Simulation summary

Calculations on the Sr-Ca-Rh compound SrCa2Rh [Pnma] with r²SCAN yield an energy of formation of -0.25 eV per atom.

Calculations on the Ba-Pt-Bi compound BaPtBi [P6_3/mmc] (wavelength: 633, thickness: 10) with GGA-PBEsol yield a mean absorption of a small sphere in water from 400 to 700 nm of 20.3 μm² per μm³, a mean absorption of a small sphere in water from 700 to 1350 nm of 5.2 μm² per μm³ and a mean ε2 of the transitions between bands from 800 to 2500 nm of 15.8.

With r²SCAN, we obtain for Ba3Ti2GeO9 [Cm] a volume of 12.5 Å³ per atom.

Calculations on RbCl5 (rubidium chloride) [I4/mmm] with r2SCAN+rVV10 yield a volume of 32.7 Å³ per atom.

Calculations on Li2(N3)Cl [C2/m] with r²SCAN yield a density of 1.89 g/cm³ and an energy above competing phases of 46 meV/atom.

With HSE, we obtain for Tl3BS3 [P2_1/m] a calculated least direct gap of 2.03 eV.

Calculations on the Lu-Sc-Tc compound LuSc2Tc [Fm-3m] with r2SCAN+rVV10 yield a density of 7.46 g/cm³, a cohesive energy of 4.86 eV/atom and a states at Fermi level of 1.03 per eV per atom.

With r2SCAN, for the best-conducting or the mean polarisation, we obtain for SrMgSb2 (strontium magnesium antimonide) [P4/nmm] a photon energy at which transitions between bands give an ε2 of 1 for the best-conducting or the mean polarisation of 0.45 eV and an energy of the lowest plasmon for the best-conducting or the mean polarisation of 1.84 eV.

With HSE, we obtain for Na4Ag2Se3 (sodium silver selenide) [Immm] a volume of 24.4 Å³ per atom.

Calculations on the Li-Ba-Al compound Li4BaAl [P6/mmm] with r²SCAN yield a density of 2.06 g/cm³ and a cohesive energy of 2.02 eV/atom.

With r2SCAN+rVV10, we obtain for La2Si3B [Imm2] a calculated band gap of 0.00 eV.

Calculations on Tb2Pd3CuP4 (terbium palladium copper phosphide) [C222] with r²SCAN (remark: 4f moments left out) yield a net moment of 0.00 μB per atom.